Calculated properties

PBEsol predicts that C3Si3N8 (R3) (remark: doubtful: it includes the strain energy of another functional's geometry) has a ΔE_f of -0.36 eV/atom.

PET-OMat-S (machine-learned potential) gives RuCo2NiSi8 (R3m) a ΔE_f of -0.39 eV/atom.

SCAN predicts that Ca3PbSe4 (Pmmm) has a ΔE_f of -1.85 eV/atom.

MACE-MPA-0 (machine-learned potential) predicts that ScInO2Se (P2/m, monoclinic) has a ΔE_f of -1.83 eV/atom.

MACE-MPA-0 (machine-learned potential) gives BaPbGe2O6 (P4/mmm, tetragonal) a ΔE_f of -1.82 eV/atom.

LDA predicts that Cs2RbTaO8 (I-42m, tetragonal) has a ΔE_f of -1.72 eV/atom.

r2SCAN gives ThIrAl (P-62m) a ΔE_f of -1.03 eV/atom.

PBEsol gives Pt2Pd2GeSi (Pmmm) a ΔE_f of -0.57 eV/atom.

LDA gives ordered Al1.5In0.5O3 (Pc, monoclinic) (remark: doubtful: it includes the strain energy of another functional's geometry) a ΔE_f of -2.89 eV/atom.

MS2 gives hexagonal GST-147 (P-3m1, trigonal) (remark: doubtful: it includes the strain energy of another functional's geometry) a ΔE_f of -0.10 eV/atom. Experiment gives it a formation enthalpy of -0.11687 eV/atom (layered tetradymite-like, 298 K, silver-saturated, extrapolated from 455-505 K, EMF of galvanic cells).

PBE predicts that BaSrPbZrO6 (F-43m, cubic) (remark: doubtful: it includes the strain energy of another functional's geometry) has a ΔE_f of -2.49 eV/atom.

LDA predicts that BiSbSe3 (R3m, rhombohedral) has a ΔE_f of -0.28 eV/atom.

PET-OMat-S (machine-learned potential) predicts that manganese arsenide (MnAs) (Fm-3m, cubic) has a ΔE_f of -0.11 eV/atom. Experiment gives MnAs (kaneite, P63/mmc) a formation enthalpy of -57.3 kJ/mol (single crystal, 298.15 K).

optB88-vdW gives Mo2S3Te (Imm2) (remark: doubtful: it includes the strain energy of another functional's geometry) a ΔE_f of -0.80 eV/atom.

PET-OMat-S+D3(BJ) (machine-learned potential) predicts that β-NaFeO2-type zinc germanium nitride has a ΔE_f of -0.34 eV/atom.

LDA predicts that zinc-blende copper(I) bromide (initial structure: zinc blende) has a ΔE_f of -0.43 eV/atom. Measurements on it find a formation enthalpy of -104.6 kJ/mol (298 K).